Calculated properties

According to PBEsol, single-layer CuInP₂S₆ with the CuInP₂S₆ structure (at +4% biaxial strain, in a form with the mobile ion in the middle plane, moved towards the phosphorus, on the polar form's lattice) (remark: not checked against measurements) has a relative energy with respect to the polar structure of 282.57 meV per 10-atom cell.